Computed values

Compound; System; Theory; Remark; Result
parallel GaS homobilayer undergoing a sliding-induced stacking transition from AbbA BccB to AbbA CaaC; at +2% biaxial strain, sites lettered from the bottom, anions in capitals; optB86b-vdW; not checked against measurements; "lattice constant (fixed at the monolayer value under this strain) 3.664 Å; change in the electrostatic potential jump, upper minus lower vacuum 20.6 mV; switchable 2D polarisation (half the magnitude of the change in vertical dipole per unit area) 0.091 pC/m; maximum interfacial shear stress between the sliding layers 314 MPa; single-layer 2D elastic constant C11 75.1 N/m; single-layer 2D elastic constant C12 14.8 N/m"
parallel bilayer of CdI2-type ZnCl2 on PtS2 sliding from AbC AbC to AbC BcA stacking; sites lettered from the bottom, anions in capitals, strained to a common lattice; r²SCAN+rVV10; not checked against measurements; "a-axis lattice constant 3.527 Å; PtS2 layer biaxial strain -0.01 %; biaxial strain of the CdI2-type ZnCl2 layer 0.02 %; change in the electrostatic potential jump, upper minus lower vacuum -58.2 mV; switchable 2D polarisation (half the magnitude of the change in vertical dipole per unit area) 0.258 pC/m; interlayer binding energy (in AbC BcA stacking) 14.84 meV/Å²"
PtSSe (S-Pt-Se from the bottom) on ZrS2 bilayer as its top layer slides from the AbC AcB into the AbC BaC stacking; sites lettered from the bottom, anions in capitals, strained to a common lattice; r²SCAN+rVV10; not checked against measurements; "a-axis lattice constant 3.640 Å; ZrS2 layer biaxial strain -1.01 %; equibiaxial strain of the PtSSe layer, stacked S-Pt-Se from the bottom 0.92 %; absolute value of the vacuum potential step across an isolated PtSSe layer held at this lattice 0.736 V; change in the electrostatic potential jump, upper minus lower vacuum -116.6 mV; switchable 2D polarisation (half the magnitude of the change in vertical dipole per unit area) 0.516 pC/m"
AbA/BcB/CaC/AbA/BcB/AbA-stacked 6-layer WSe2; sites lettered from the bottom, anions in capitals; LDA; not checked against measurements; "lattice parameter fixed to that of the isolated monolayer 3.252 Å; electrostatic potential difference (vacuum above minus vacuum below) -196.7 mV; perpendicular 2D polarization P⊥ (positive from bottom to top) -1.742 pC/m"
bilayer of WSiGeN4 (N-Si-N-W-N-Ge-N from the bottom) sliding from AbBcBbA BaAcAaB to AbBcBbA CbBaBbC stacking; sites lettered from the bottom, anions in capitals; r²SCAN+rVV10; -; lattice parameter fixed to that of the isolated monolayer 2.945 Å
parallel bilayer of GaSe-type AlSe on PtSe2 sliding from AbC AbbA to AbC BccB stacking; sites lettered from the bottom, anions in capitals, strained to a common lattice; r²SCAN+rVV10; not checked against measurements; "a-axis lattice constant 3.714 Å; PtSe2 layer biaxial strain 0.73 %; biaxial strain of the GaSe-type AlSe layer -0.73 %; change in the electrostatic potential jump, upper minus lower vacuum -90.7 mV; switchable 2D polarisation (half the magnitude of the change in vertical dipole per unit area) 0.402 pC/m; interlayer binding energy (in AbC BccB stacking) 15.98 meV/Å²"
bilayer of GaSe-type GaInSe2 (Se-Ga-In-Se from the bottom) sliding from AbbA BaaB to AbbA CbbC stacking; sites lettered from the bottom, anions in capitals; rev-vdW-DF2; not checked against measurements; "lattice parameter fixed to that of the isolated monolayer 3.904 Å; change in the electrostatic potential jump, upper minus lower vacuum -10.1 mV; switchable 2D polarisation (half the magnitude of the change in vertical dipole per unit area) 0.045 pC/m"
CuInP2Se6 (monolayer, CuInP2S6-type); at +2% biaxial strain, relaxed from a polar start, dipole pointing up; r²SCAN+rVV10; not checked against measurements; "a-axis lattice constant 6.544 Å; distance between the top and bottom atomic planes 3.48 Å; perpendicular 2D polarization P⊥ (positive from bottom to top) 3.31 pC/m; electrostatic potential step ΔV (upper minus lower vacuum) 0.374 V; mean 2D in-plane stress, positive in tension 1.54 N/m"